Computed values

a 2-atom Sb cluster on monolayer MoSe2, unreacted with the surface | r2SCAN+rVV10 (remark: this method missed its lab check) | energy of the heaped or upright form less the flat-lying form: 0.08 eV